| formula | symmetry | case | theory | remark | relative enthalpy ΔH vs. the R-3c polymorph [meV per atom] |
|---|---|---|---|---|---|
| rhombohedral scandium oxide (Sc2O3) | R-3, No. 148 | under 4 GPa pressure | r²SCANh | doubtful: it includes the strain energy of another functional's geometry | 77.88 |
| YAlO3 | Imma | at 2 GPa | GGA-PBE | doubtful: it includes the strain energy of another functional's geometry | -1.88 |